Computed values

rev-vdW-DF2 predicts that AlH(CH<sub>3</sub>) on Al-terminated RuAl(100) with 11.2 preadsorbed CO per nm² (surface cell area 1.07 nm²) (remark: the layer rearranges into a higher form than its reference, and a lower one may exist; an adsorbed state may be short-lived) has an intramolecular Al–C bond length of the adsorbed species of 1.94 angstrom, a d<sub>max</sub>(C-H) within the adsorbate of 1.10 angstrom and an intramolecular Al–H bond length of the adsorbed species of 1.57 angstrom.